Simulation summary

crystal, case, functional, remark, segregation energy relative to a substitutional site in bulk Au (negative = favorable segregation) [eV]
S-doped Au Σ5 (210)[001] symmetric tilt grain boundary (fcc), "Au substitutional site, 0.9 Å off the boundary plane, 1 solute/0.76 nm²", r2SCAN, this method missed its lab check, -0.66